Simulation summary

## Mn3B4 (Immm), (100) surface, 7.3 Å film
HSE06 hybrid DFT results
remark: doubtful
work function Φ: 4.28 eV

## rhombohedral BaZnAl2(11-20) (#166), 4.3 Å thick film
DFT (PBEsol) results
work function Φ: 3.53 eV

## tetragonal RhPt2Zn(100) (#139), 5.8 Å thick film
r2SCAN meta-GGA results
work function Φ: 5.21 eV

## orthorhombic AuSnBi2(100) (#59), 7.8 Å thick film
HSE06 hybrid DFT results
work function Φ: 4.31 eV

## rhombohedral Zr3NbSe8 (#166), free-standing 2D crystal, 2-layer
r2SCAN+D3(BJ) results
work function Φ: 5.24 eV

## tetragonal Hf2ZrNi(110) (#123), 4.5 Å thick film
r2SCAN meta-GGA results
work function Φ: 3.99 eV

## rhombohedral BaSrMgPd(11-20) (#160), 9.1 Å thick film
TASK results
work function Φ: 2.32 eV

## monoclinic Hf6C5O(010) (#12), 9.8 Å thick film
r2SCAN meta-GGA results
work function Φ: 3.64 eV